Simulation summary

r2SCAN+U run on Ni2Fe3W(PO4)6 (R3, no. 146) finished: net magnetization = 0.0 μB/atom
r2SCAN+rVV10 run on CrNbS4 (P2/m, no. 10) finished: net magnetization = 0.0 μB/atom